Calculations on a (100) slab of bismuth oxysulphide (Bi2O2S) in Pnnm (film thickness 7.6 Å) with LDA yield a computed energy gap of 1.49 eV.
With HSE06, we obtain for MgSc2Ge2 in P4/mbm a computed energy gap of 0.00 eV.